## cubic Mg6TiS8 (Fm-3m)
r2SCAN meta-GGA results
ΔHf: -1.6 eV/atom

## trigonal BeZn5S4Te2 (P3m1)
HSEsol results
theoretical band gap: 1.2 eV

## Zn2HgS2Te (I-4m2), at 6 GPa
LMBJ results
mh* (harmonic average over directions): 0.358 m0

## tetragonal USn3 (P4/mmm), +3% biaxial strain parallel to (110)
r2SCAN meta-GGA results
magnetic moment: 0.0 μB/atom

## trigonal CsNaGeF6 (P312)
PBE0 results
atomic volume: 19 Å3/atom

## ScInGaAlSe6 (R3)
SevenNet-0+D3(BJ) (machine-learned potential) results
remark: without LO-TO splitting
ω_max(Γ): 295 cm⁻¹

## delafossite AgAlO2 (R-3m), -1.6% axial strain in the [1-100] direction
SOGGA11 results
E(ε) − E(0): 2.746 meV atom⁻¹
stress along the uniaxial loading direction (positive for tension): -4.353 GPa

## hexagonal H4CrNBr3 (P6_3)
HSE06 hybrid DFT results
maximum atom-resolved spin moment: 3.775 Bohr magnetons

## monoclinic Zn4CoIr7 (C2)
HSEsol results
theoretical band gap: 0.0 eV

## cubic Ni3Ge (Fm-3m)
DFT (PBEsol) results
remark: doubtful: the cell is unstable against strain in DFT
elastic constant C11: 195.8 GPa
elastic constant C12: 224.2 GPa
elastic constant C44: 121.1 GPa

## triclinic ordered CsAl0.5In0.5C2O6 (P-1)
DFT (PBEsol) results
remark: doubtful: two programs disagree under PBEsol
mh* (harmonic average over directions): 4.717 m0

## tetragonal TaW6Co (P4/mmm), same cell size and shape as TaW6Mo
HSE12s results
average DOS within approximately ±0.2 eV of the Fermi level: 0.374 states/eV per atom
spin polarisation of the electronic states near the Fermi level: 11.72 %
maximum atom-resolved spin moment: 2.186 Bohr magnetons